Calculated properties

Within optB88-vdW//rev-vdW-DF2, HI on Co/Si-terminated CoSi(100) with 6.0 preadsorbed I atoms/nm² (1.17 nm² cell) (remark: the same calculation in rev-vdW-DF2 missed its lab check on clean surfaces) is found to have an adsorption energy, with more negative values meaning stronger binding of -0.35 eV. Within RPBE//rev-vdW-DF2, NH3 on CH2CHCH2-precovered Ir(111) (2.9 CH2CHCH2/nm²) (1.03 nm² cell) (remark: the same calculation in rev-vdW-DF2 missed its lab check on clean surfaces) is found to have an adsorption energy, with more negative values meaning stronger binding of 0.20 eV and a weakening of adsorption relative to the clean surface (positive if weaker) of 0.93 eV. Within rev-vdW-DF2, MoO2Cl2 on CH3-covered, Si-terminated Mo3Si(110) (CH3 coverage 7.4 nm⁻²) (1.35 nm² cell) (remark: this method missed its lab check on clean surfaces; the surface itself rearranges; the layer rearranges into a higher form than its reference, and a lower one may exist; the layer has a lower arrangement that the search missed) is found to have an adsorption energy, with more negative values meaning stronger binding of -1.26 eV. Within RPBE-D3//r2SCAN+rVV10, Si(OEt)4 adsorbed on aminated monoclinic HfO2(001), with 3.8 bridging NH2 and 3.8 bridging OH per nm² (coverage 0.95 per nm², intact) (remark: not checked against measurements; the surface is metastable, as it has a lower form) is found to have an Ead (negative values indicate attraction to the surface) of -1.03 eV. (CH3)2NNH2 adsorbed on Mo(110) precovered with 2.9 (CH3)3CN per nm² (1.75 nm² cell) was studied in r2SCAN+rVV10//rev-vdW-DF2 (remark: the same calculation in rev-vdW-DF2 missed its lab check on clean surfaces), where its adsorption energy, with more negative values meaning stronger binding equals -0.64 eV. AlH(CH3)2 adsorbed on Al/Ni-terminated NiAl(110) precovered with 2.4 dmap per nm² (1.64 nm² cell, dmap: 1-dimethylamino-2-propoxide) was studied in optB88-vdW//rev-vdW-DF2 (remark: the same calculation in rev-vdW-DF2 missed its lab check on clean surfaces; the layer rearranges into a higher form than its reference, and a lower one may exist; an adsorbed state may be short-lived; the layer has a lower arrangement that the search missed), where its adsorption energy, with more negative values meaning stronger binding equals -1.76 eV. Within optB88-vdW//rev-vdW-DF2, adsorbed AlF on the Al-terminated ZrAl3(110) slab in the D0₂₃ structure (remark: the same calculation in rev-vdW-DF2 missed its lab check) is found to have an adsorption energy, with more negative values meaning stronger binding of -1.55 eV and an E_f [reference phases: Al(s), HF(g), H2(g)] of -1.71 eV. Within optB88-vdW//rev-vdW-DF2, AlH(CH3)2 adsorbate on the Al-terminated (100) surface of RuAl precovered with 2.5 C₂H₅C₅H₄ per nm² (1.61 nm² cell) (remark: the same calculation in rev-vdW-DF2 missed its lab check on clean surfaces; the layer rearranges into a higher form than its reference, and a lower one may exist; the search may have missed a lower arrangement of the layer) is found to have an adsorption energy, with more negative values meaning stronger binding of -1.25 eV. Within RPBE//rev-vdW-DF2, AlH2(Me-amd) adsorbed on the Co(0001) surface (Me-amd: N,N'-dimethylacetamidinate) (remark: the same calculation in rev-vdW-DF2 missed its lab check) is found to have an adsorption energy, with more negative values meaning stronger binding of -0.49 eV and a formation energy relative to Al(s), CH4(g), NH3(g) and H2(g) of 4.49 eV. Within r2SCAN+rVV10//rev-vdW-DF2, atomic Cl adsorbed on Si-terminated IrSi(011) (axes b < a < c) precovered with 7.6 Cl per nm² (1.57 nm² cell) (remark: the same calculation in rev-vdW-DF2 missed its lab check on clean surfaces; the layer rearranges into a higher form than its reference, and a lower one may exist) is found to have an adsorption energy, with more negative values meaning stronger binding of -2.53 eV and a weakening of adsorption relative to the clean surface (positive if weaker) of 1.27 eV. NH3(ads) on Rh(211) with an initial acetylacetonate coverage of 1.7 per nm² (1.78 nm² cell, acac: acetylacetonate) was studied in r2SCAN+rVV10//rev-vdW-DF2 (remark: the same calculation in rev-vdW-DF2 missed its lab check on clean surfaces; the slab's lower magnetic state isn't used), where its adsorption energy, with more negative values meaning stronger binding equals -1.49 eV. HBr on the InP(100) 2×2 reconstruction, P-dimer terminated, one H per dimer (coverage 0.72 per nm², intact) was studied in HSE06-D3//r2SCAN+rVV10 (remark: not checked against measurements; at best metastable, as a reacted form is lower in r2SCAN+rVV10), where its Ead (negative values indicate attraction to the surface) equals -0.53 eV.